{"formula": "a-In–Ga–Zn–O with cation ratio In:Ga:Zn = 1:1:2", "case": "Zn atom (bonded to 4 O; 3.38 Å from the defect) at an O vacancy holding one H (charge -1; as H on metal; the missing O was bonded to 1 In, 1 Ga and 2 Zn; nearest metals Zn at 2.0 Å, Ga at 2.0 Å, In at 2.1 Å, Zn at 2.3 Å and Zn at 3.4 Å)", "xc": "HSE06 on r2SCAN geometries", "remark": "such values missed their lab check; a learned potential made the glass; it may ionize in a larger cell; metals trap two of the electrons, and in HSE06 such forms are almost never as stable as charge +1", "⁶⁷Zn C_Q [MHz]": 25.5}
{"formula": "low-density amorphous InGaZnO₄ (4.75 g/cm³)", "case": "Zn atom (bonded to 4 O; 3.27 Å from the defect) at interstitial H (charge +1; as a hydroxyl; nearest metals Zn at 2.4 Å, Ga at 2.5 Å, Zn at 2.7 Å, Zn at 3.3 Å and Zn at 3.3 Å)", "xc": "HSE06 on r2SCAN geometries", "remark": "such values missed their lab check; a learned potential made the glass; includes a lasting rearrangement of the glass", "⁶⁷Zn C_Q [MHz]": 16.9}
{"formula": "amorphous In-Ga-Zn oxide (In:Ga:Zn = 1:3:6)", "case": "Zn atom (bonded to 5 O; 3.75 Å from the defect) at an O vacancy holding two H (charge +2; as one H on metal and a hydroxyl; the missing O was bonded to 1 Ga and 3 Zn; nearest metals Ga at 1.7 Å, Zn at 2.0 Å, Zn at 2.1 Å, Zn at 2.4 Å and Ga at 3.3 Å)", "xc": "r²SCAN", "remark": "such values missed their lab check; a learned potential made the glass; includes a lasting rearrangement of the glass", "⁶⁷Zn C_Q [MHz]": 23.7, "asymmetry parameter η of the electric field gradient tensor": 0.52}
{"formula": "a-In–Ga–Zn–O with cation ratio In:Ga:Zn = 2:1:2", "case": "Zn atom (bonded to 5 O; to 4 O without the defect; 3.31 Å from the defect) at an O vacancy holding one H (charge -1; as H on metal; the missing O was bonded to 1 In, 1 Ga and 2 Zn; nearest metals Ga at 1.5 Å, In at 1.9 Å, Zn at 2.2 Å, In at 3.0 Å and In at 3.6 Å)", "xc": "HSE06 on r2SCAN geometries", "remark": "such values missed their lab check; a learned potential made the glass; metals trap two of the electrons, and in HSE06 such forms are almost never as stable as charge +1; the sign means little, as η is near 1", "⁶⁷Zn C_Q [MHz]": -5.8}
{"formula": "amorphous In-Zn oxide (In:Zn = 1:3)", "case": "Zn atom (bonded to 4 O at 1.96 to 2.13 Å), defect-free, quenched sample 4", "xc": "HSE06 on r2SCAN geometries", "remark": "such values missed their lab check; a learned potential made the glass", "⁶⁷Zn C_Q [MHz]": 23.7}
{"formula": "amorphous Ga-Zn mixed oxide with a molar Ga-to-Zn ratio of 1:1", "case": "Zn atom (bonded to 4 O; 3.39 Å from the defect) at an O vacancy holding one H (charge -1; as H on metal; the missing O was bonded to 3 Ga; nearest metals Ga at 1.8 Å, Ga at 1.9 Å, Ga at 2.3 Å, Zn at 3.1 Å and Zn at 3.2 Å)", "xc": "HSE06 on r2SCAN geometries", "remark": "such values missed their lab check; a learned potential made the glass; metals trap two of the electrons, and in HSE06 such forms are almost never as stable as charge +1", "⁶⁷Zn C_Q [MHz]": 10.7}
{"formula": "amorphous In-Zn oxide (In:Zn = 1:1)", "case": "Zn atom (bonded to 4 O; 2.77 Å from the defect) at an O vacancy holding two H (charge 0; as two H on metals; the missing O was bonded to 3 In and 1 Zn; nearest metals Zn at 1.9 Å, In at 2.1 Å, In at 2.2 Å, In at 2.7 Å and Zn at 3.2 Å)", "xc": "r²SCAN", "remark": "such values missed their lab check; a learned potential made the glass", "⁶⁷Zn C_Q [MHz]": -18.1, "asymmetry parameter η of the electric field gradient tensor": 0.57}
{"formula": "a-In–Ga–Zn–O with cation ratio In:Ga:Zn = 2:1:1", "case": "Zn atom (bonded to 4 O; to 5 O without the defect; 3.20 Å from the defect) at interstitial H (charge -1; as H on metal; nearest metals Zn at 1.6 Å, Zn at 1.7 Å, In at 2.6 Å, Ga at 2.9 Å and Zn at 3.2 Å)", "xc": "r²SCAN", "remark": "such values missed their lab check; a learned potential made the glass; usually not the lowest form at this charge; includes a lasting rearrangement of the glass", "⁶⁷Zn C_Q [MHz]": 27.8, "asymmetry parameter η of the electric field gradient tensor": 0.79}
{"formula": "a-In–Ga–Zn–O with cation ratio In:Ga:Zn = 5:1:6", "case": "Zn atom (bonded to 5 O; to 4 O without the defect; 3.02 Å from the defect) at an O vacancy (charge +2; the missing O was bonded to 2 In and 2 Zn; nearest metals Zn at 2.0 Å, Zn at 2.4 Å, In at 2.4 Å, In at 2.7 Å and Zn at 3.0 Å)", "xc": "HSE06 on r2SCAN geometries", "remark": "such values missed their lab check; a learned potential made the glass; the sign means little, as η is near 1", "⁶⁷Zn C_Q [MHz]": -25.6}
{"formula": "amorphous In-Zn oxide (In:Zn = 2:1)", "case": "Zn atom (bonded to 4 O at 1.86 to 2.17 Å), defect-free, quenched sample 2", "xc": "r²SCAN", "remark": "such values missed their lab check; a learned potential made the glass", "⁶⁷Zn C_Q [MHz]": 43.4, "asymmetry parameter η of the electric field gradient tensor": 0.63}
{"formula": "a-In–Ga–Zn–O with cation ratio In:Ga:Zn = 1:1:4", "case": "Zn atom (bonded to 4 O; 3.30 Å from the defect) at an O vacancy (charge 0; the missing O was bonded to 4 Zn; nearest metals Zn at 1.5 Å, Zn at 1.8 Å, Zn at 1.9 Å, Zn at 2.8 Å and Zn at 3.3 Å)", "xc": "LAK on r2SCAN geometries", "remark": "such values missed their lab check; a learned potential made the glass", "⁶⁷Zn C_Q [MHz]": 25.3}
{"formula": "amorphous In-Zn oxide (In:Zn = 1:5)", "case": "Zn atom (bonded to 4 O at 1.93 to 2.00 Å) (the higher in coupling of 2 such), defect-free, quenched sample 2", "xc": "r²SCAN", "remark": "such values missed their lab check; a learned potential made the glass", "⁶⁷Zn C_Q [MHz]": 15.0, "asymmetry parameter η of the electric field gradient tensor": 0.23}
{"formula": "a-In–Ga–Zn–O with cation ratio In:Ga:Zn = 3:1:2", "case": "Zn atom (bonded to 4 O at 1.98 to 2.14 Å), defect-free, quenched sample 3", "xc": "r2SCAN with semicore states", "remark": "such values missed their lab check; a learned potential made the glass", "⁶⁷Zn C_Q [MHz]": 33.3}
{"formula": "amorphous In-Ga-Zn oxide (In:Ga:Zn = 2:2:1)", "case": "Zn atom (bonded to 4 O; 3.17 Å from the defect) at interstitial H (charge +1; as a hydroxyl; nearest metals Ga at 2.3 Å, Ga at 2.5 Å, Zn at 2.6 Å, In at 2.7 Å and Zn at 3.2 Å)", "xc": "HSE06 on r2SCAN geometries", "remark": "such values missed their lab check; a learned potential made the glass", "⁶⁷Zn C_Q [MHz]": 15.6}
{"formula": "a-In–Ga–Zn–O with cation ratio In:Ga:Zn = 10:1:1", "case": "Zn atom (bonded to 4 O; 2.57 Å from the defect) at interstitial H (charge -1; as a hydroxyl; nearest metals In at 2.6 Å, Zn at 2.6 Å, In at 2.7 Å, In at 2.8 Å and Zn at 2.9 Å)", "xc": "HSE06 on r2SCAN geometries", "remark": "such values missed their lab check; a learned potential made the glass; it may ionize in a larger cell; metals trap two of the electrons, and in HSE06 such forms are almost never as stable as charge +1", "⁶⁷Zn C_Q [MHz]": -18.7}
{"formula": "a-In–Ga–Zn–O with cation ratio In:Ga:Zn = 4:2:3", "case": "Zn atom (bonded to 4 O; 3.22 Å from the defect) at an O vacancy holding one H (charge +1; as H on metal; the missing O was bonded to 3 In and 1 Zn; nearest metals In at 2.1 Å, In at 2.3 Å, Zn at 2.3 Å, In at 2.4 Å and Zn at 3.2 Å)", "xc": "HSE06 on r2SCAN geometries", "remark": "such values missed their lab check; a learned potential made the glass", "⁶⁷Zn C_Q [MHz]": 14.8}